Simulation summary

| formula | space group | system | functional | result |
|---|---|---|---|---|
| HgPt₇O₁₆ | C2/m, monoclinic | - | r2SCAN meta-GGA | ΔHf -0.5 eV per atom |
| CsLiS | P4/nmm, tetragonal | interstitial H atom | the study of a defect (r²SCAN+rVV10, against HSE06's band edges) | E_form (mid-gap Fermi level, growth conditions favoring the defect) 1.45 eV |
| rubidium aluminum molybdate (RbAlMo₂O₈) | R3̄, rhombohedral | - | DD-r²SCANH with spin-orbit coupling | theoretical bandgap 7.5 eV |
| sample of BAs with 10^19.65 Ge and 10^15.4 N dopant atoms per cubic centimeter that was grown at 900 °C (anion share 0, hydrogen pressure 10^−1 bar) before annealing at 700 °C | - | - | VASP (PBEsol with hybrid band edges) | log10 of the hole concentration in cm⁻³ 19.54; acceptor depth 0.0531 eV; compensating charge density (log10 of the value in cm⁻³) 18.69; solid solubility as log10(atoms/cm³) 18.18; dopant supersaturation 1.92 eV |